First-principles data

Calculations on Hf substituting for Y (site 1 of 2) in La3YO6 [R-3] (1 in 4) with HSE06 yield a calculated widest gap near the Fermi level of 5.000 eV and a calculated gap between filled and empty levels of 0.000 eV.
With PET-MAD-S 1.6 (machine-learned potential), we obtain for a (001)-oriented surface of K2NiF4-type potassium tetrafluorozincate (13.0 Å thick layer) a surface energy of 0.26 J/m².
With HSE06, we obtain for Ca4Pb6As6O24BrCl [P-3] a volume of 15.7 Å³ per atom.
Calculations on Sc4BiSe3 [Fmmm] with HSE06 yield a density of states within about 0.4 eV of the Fermi level of 0.422 states/eV per atom.
Calculations on In substituting for V (site 3 of 3) in V5S8 [C2/m] (1 in 10) with r2SCAN yield a lattice constant a of 11.23 Å, a lattice constant b of 6.999 Å, a lattice constant c of 8.045 Å, a mean distance from the doped site to its 6 nearest neighbours of 2.571 Å and a change in volume per atom of 5.989 %.
With PBEsol, we obtain for a neutral In-on-Ca antisite in Ca2Au3InAl4 [P-4m2] (cell size N_atoms = 30) a density of states within about 0.4 eV of the Fermi level of 0.414 states/eV per atom.
Calculations on a neutral native O interstitial in Sr2CrNbO6 [C2/m] (cell size N_atoms = 30) with TASK (remark: not the ground state) yield a net spin moment of the cell of 9.012 μB and a largest spin moment on one atom of 2.953 μB.
Calculations on a (100)-oriented slab of BaMgIn3 (~7 Å thick, outermost In replaced by Tl) with LDA yield a work function of 3.51 eV.
Calculations on CaMgAu2 [P4/mmm] with rVV10 yield a density of states within about 0.2 eV of the Fermi level of 0.428 states/eV per atom and a mean Fermi velocity of 7.572 10⁵ m/s.
Calculations on a (100)-oriented surface of Al5NP3As [Imm2] (7.5 Å thick layer) with r2SCAN yield a surface energy of 0.91 J/m².
With r2SCAN, we obtain for Sb substituting for Sn (site 2 of 3) in Mg4Pd2Sn5 [P2/m] (1 in 15) (remark: doubtful: the cells may differ in a second way, such as a distortion that only some of them made, so their differences needn't come from the stated change) a mean distance from the doped site to its 12 nearest neighbours of 3.231 Å.
With r2SCAN, we obtain for Sc2Hf3N4 [P-3m1] an energy of formation of -1.89 eV per atom.
With SCAN, we obtain for LaSn2O6 [I-42m] a density of states within about 0.4 eV of the Fermi level of 0.724 states/eV per atom.
With HISS, we obtain for a (100)-oriented surface of K2PtSb2 [Cmcm] (13.8 Å thick layer) (remark: doubtful: the cells may differ in a second way, such as a distortion that only some of them made, so their differences needn't come from the stated change) a calculated band gap of 1.42 eV.
With r2SCAN, we obtain for Cu2InSeS2 [Cc] a volume of 20.8 Å³ per atom.
Calculations on ordered W2.5Mo0.5Al [P-4m2] with revTPSS yield a density of states within about 0.4 eV of the Fermi level of 0.408 states/eV per atom.
Calculations on a (11-20)-oriented surface of Ti2NSb [P63/mmc] (8.0 Å thick layer) with LDA yield a calculated band gap of 0.00 eV.
With PBEsol, we obtain for the (010) surface of AlBN2 [Pc] (16.9 Å film) a calculated band gap of 2.70 eV.
With rVV10, we obtain for a sheet of Sb4S2SeTe3 [Cm] (2 layers) a calculated band gap of 0.16 eV.
With LDA, we obtain for ordered In0.6Ga0.4P [I-4m2] a calculated band gap of 0.61 eV.
Calculations on Pb6S2Se3Te [P-3m1] with HSE06 yield a calculated widest gap near the Fermi level of 0.852 eV and a calculated gap between filled and empty levels of 0.852 eV.
With HISS, we obtain for MnFeSn4 [I422] a net moment of 0.94 μB per atom.
With r2SCAN+rVV10, we obtain for a Co substitutional on Ga in TlSe-type In0.5Ga0.5Te (substituted fraction x = 1/8) (remark: doubtful: the moment doesn't fit the electron count, so bands are partly filled on this k-mesh) a calculated gap between filled and empty levels of 0.000 eV.
Calculations on a (001)-oriented slab of CeTeCl (~8 Å thick, outermost Te replaced by O) with HSE06 yield a net moment of 0.33 μB per atom.